- clean Si(001)-(2×1) surface, band of the scissor of AsH2 bonded to Si (one mode per cell) at the reacting site after the step AsH3(g) → AsH2* + H* (at the two atoms of one dimer (bare Si and bare Sn)), 2.4 nm² cell: r²SCAN+rVV10 (remark: the product may have lower forms) harmonic vibrational frequency 967 cm⁻¹, harmonic wavenumber ν̃ of the deuterated analogue (D instead of H) 688 cm⁻¹
- (101) surface of α-cristobalite SiO2 with 4.9 Q³ silanols/nm², band of the bend of OH bonded to Hf and O (mixed with the torsion of OH bonded to Si; bend of OH bonded to Hf and Si; the lower in wavenumber of 2 such; 2 modes per cell) at the reacting site after the step O-HfCl3* + H2O2 → O-HfCl2(OOH)* + HCl (earlier: HfCl4 binds at O-H and loses Cl as HCl), 1.6 nm² cell: r²SCAN+rVV10 (remark: such values missed their lab check in r2SCAN+rVV10; the product may have lower forms; less sure, as it couples to atoms that were held) intensity-weighted band centre (harmonic) 630 cm⁻¹, harmonic wavenumber ν̃ of the deuterated analogue (D instead of H) 472 cm⁻¹
- 4H-SiC (space group P63mc), Mg atom occupying a Si lattice site complexed with a Ga atom occupying a Si lattice site (MgSi–GaSi), 4H polytype, charge -1, Cs symmetry, local vibrational mode: the 3rd highest of 3, mostly of atoms other than the defect's Mg, in a phonon gap: PBEsol at r²SCAN's lattice (remark: its lab check passed, but had no case like this; the ground state's spin is unsure) harmonic frequency 648 cm⁻¹
- bare ruthenium (0001) substrate, band of the C-H stretch of CH bonded to two C and Ru (4 modes per cell) at the reacting site after the step C5H5* → C5H4* + H* (earlier: Cp is adsorbed alone), 1.0 nm² cell: DFT-PBEsol (remark: such values missed their lab check in r2SCAN+rVV10; the product may have lower forms) intensity-weighted band centre (harmonic) 3087 cm⁻¹
- HfO2 (space group Pca21), Ti on Hf's site next to interstitial H, charge -3, C1 symmetry, local vibrational mode: the 3rd highest of 3: RPBE at r²SCAN's lattice harmonic frequency 1032 cm⁻¹
- bare molybdenum (110) substrate, band of the bend of CH bonded to two C and two Mo (mixed with the bend of CH bonded to two C and Mo; the 4th highest in wavenumber of 5 such; 2 modes per cell) at the reacting site after the step C5H5* → C5H4* + H* (earlier: Cp is adsorbed alone), 1.1 nm² cell: rev-vdW-DF2 (remark: such values missed their lab check in r2SCAN+rVV10; the product may have lower forms) intensity-weighted band centre (harmonic) 869 cm⁻¹
- bare rhodium (111) substrate, band of the bend of CH bonded to two C and Rh (mixed with the bend of CH bonded to two C and Ru; the 6th highest in wavenumber of 6 such; 4 modes per cell) at the reacting site after the step RuCp2 → Ru(C5H5)* + C5H5*, 1.0 nm² cell: r²SCAN+rVV10 (remark: such values missed their lab check in r2SCAN+rVV10; the product may have lower forms) intensity-weighted band centre (harmonic) 788 cm⁻¹, harmonic wavenumber ν̃ of the deuterated analogue (D instead of H) 593 cm⁻¹
- amorphous Si3N4 with 4.3 NH2 and 4.3 NH per nm², band of the antisymmetric C-H stretch of CH3 bonded to N (the 2nd highest in wavenumber of 3 such; 4 modes per cell) at the reacting site after the step N-H* + Hf(NMe2)4 → N-Hf(NMe2)3* + HNMe2, 1.2 nm² cell: DFT-PBEsol (remark: such values missed their lab check in r2SCAN+rVV10; one small patch, and a learned potential made the glass; the product may have lower forms) intensity-weighted band centre (harmonic) 2968 cm⁻¹
- (-111) facet of monoclinic ZrO2 hydroxylated to 4.5 bridging OH sites per nm², band of the rock of CH3 bonded to Si (mixed with the antisymmetric Si-C stretch of CH3 bonded to Si; the lower in wavenumber of 2 such; 2 modes per cell) at the reacting site after the step O-H* + SiMe3(NMe2) → O-SiMe3* + HNMe2, 1.3 nm² cell: DFT-PBEsol (remark: such values missed their lab check in r2SCAN+rVV10; the product may have lower forms) intensity-weighted band centre (harmonic) 732 cm⁻¹
- amorphous InGaZnO4 surface carrying 6.9 × 10¹⁴ OH/cm², band of the antisymmetric C-H stretch of CH3 bonded to C (6 modes per cell) at the reacting site before the step O-H* + O-SiH2(NHtBu)* → (O)2SiH2* + tBuNH2 (earlier: SiH2(NHtBu)2 binds at O-H and loses NHtBu as tBuNH2), 1.2 nm² cell: rev-vdW-DF2 (remark: such values missed their lab check in r2SCAN+rVV10; one small patch, and a learned potential made the glass) intensity-weighted band centre (harmonic) 3000 cm⁻¹
- wurtzite GaN, Mg atom occupying a Ga lattice site complexed with an In atom occupying a Ga lattice site (MgGa–InGa), charge -1, Cs symmetry, local vibrational mode: the 3rd highest of 3, in a phonon gap: DFT (r2SCAN) (remark: its lab check passed, but had no case like this) harmonic frequency 365 cm⁻¹, vibrational frequency in the harmonic approximation with magnesium-26 rather than magnesium-24 in the defect center 360 cm⁻¹
- hydroxylated (0001) surface of α-Al2O3 at a bridging OH coverage of 15.3 nm⁻², band of the Mo-F stretch of F bonded to Mo (mixed with the Al-O stretch of OH bonded to two Al; the lower in wavenumber of 2 such; one mode per cell) at the reacting site before the step O-H* + O-MoF5* → (O)2MoF4* + HF (earlier: MoF6 binds at O-H and loses F as HF), 1.4 nm² cell: DFT-PBEsol (remark: such values missed their lab check in r2SCAN+rVV10; less sure, as it couples to atoms that were held) harmonic vibrational frequency 561 cm⁻¹